First-principles data

Ta3W5N8 (C2/m) / DFT-r2SCAN (remark: doubtful) / mixing energy relative to WN and TaN in the P63mc structure: -11.78 meV per atom